Simulation summary

Mn2Co8Al3In3 (Pm) was studied in HISS (remark: doubtful: it includes the strain energy of another functional's geometry), where its energy of mixing from MnCo4In3 and MnCo4Al3 in the R-3m structure equals 35.01 meV/atom.